| Crystal | System | Functional | Remark | Energy barrier for collective wall migration by one step (O remains in its cation tetrahedron) [mJ/m²] |
|---|---|---|---|---|
| 180° domain wall on (010) in polar orthorhombic (Pca21) HfO2 | tetragonal mode keeps its sign, polar-layer registry shifted by half a unit cell, lattice strain of 0% in a and +1.5% in b, normal to the polar direction | HSE06 on r2SCAN+rVV10 geometries | not checked against measurements | 23.9 |